First-principles data

Mg<sub>3</sub>Ag<sub>4</sub>Ga<sub>2</sub> [C2/m]; r2SCAN; elastic constant C<sub>44</sub>: 30.2 GPa; elastic constant C<sub>55</sub>: 21.9 GPa; elastic constant C<sub>66</sub>: 43.1 GPa; elastic constant C<sub>15</sub>: -22.8 GPa; elastic constant C<sub>25</sub>: 14.9 GPa; elastic constant C<sub>35</sub>: 18.5 GPa
strontium cobaltite [Cmc2<sub>1</sub>]; r²SCAN+U; elastic constant C<sub>11</sub>: 224 GPa; elastic constant C<sub>12</sub>: 82.9 GPa; elastic constant C<sub>13</sub>: 81.1 GPa; elastic constant C<sub>22</sub>: 234 GPa; elastic constant C<sub>23</sub>: 65.3 GPa; elastic constant C<sub>33</sub>: 236 GPa